Computed values

Compound	Symmetry	System	Functional	Result	experimental value
Ba3Sn2O5S2	I4/mmm	-	r2SCAN+rVV10, without spin-orbit coupling, over all directions	effective mass of electrons 0.25 m0	-
Pt₂Se₃	R-3m	-	r2SCAN+rVV10	bulk modulus K 59 GPa	-
Ga₇GeAs₃S₄	Pm	-	r2SCAN+rVV10	energy above the convex hull of competing phases 36 meV/atom	-
ScSbO₄	I-4m2	-	r2SCAN, Reuss's bound at 300 K	bulk modulus (Reuss bound) at 300 K calculated with r²SCAN 157.5 GPa	-
Ga₂SnSe₃	P6₃mc	-	r2SCAN+rVV10	computed EP at the smallest direct gap 2.44 eV	-
AuSiAs	R-3	-	HSE06+D3	net magnetic moment μ 0.00 μB/atom	-
CsAg₃S₂	P-3m1	temperature: 900, bands: hse06, carriers: holes, doping: 19	derived from AMSET without the carriers' screening of phonons (r2SCAN's bands fitted to HSE06's, with spin-orbit coupling), and from the phonons' Boltzmann equation (r2SCAN)	ZT_max (p-type, T = 900 K, κph scaled from 300 K) 0.98	-
triclinic La₂W₂O₉	-	-	HSE06	lattice contribution to the thermal conductivity at 300 K, maximum over all directions (Boltzmann transport, HSE06) 2.51 W/(m K)	-
monoclinic AlNbO₄	-	-	r2SCAN, quasi-harmonic to first order	r²SCAN orientation-averaged coefficient of linear thermal expansion at 300 K 3.5 ppm/°C; average linear thermal expansion coefficient from 300 to 1000 K calculated with r2SCAN 4.9 ppm/°C; average Grüneisen parameter at 300 K (r2SCAN) 0.79; thermal pressure coefficient αK_T at 300 K calculated with r²SCAN 1.95 MPa/K	-
CsNaV₂Si₄O₁₂	C2/m	temperature: 300	HSE06	Γ_4ph/Γ_total of heat-carrying modes (300 K, BTE, HSE06) 6.4 %; Λ50 at 300 K (phonon BTE, HSE06) 17.5 nm	-
HF	Cmc2₁	-	r2SCAN+rVV10	net magnetic moment μ 0.00 μB/atom	-
KMg₃AlSi₃O₁₀(OH)₂	P1	-	r2SCAN	shear elastic modulus 23 GPa; Young's modulus (Y) 59 GPa	KMg3AlSi3O10(OH)2 (phlogopite, C2/m): shear modulus 26.7 GPa (natural mineral, Aldan), Young's modulus 66.8 GPa (natural mineral, Slyudyanka)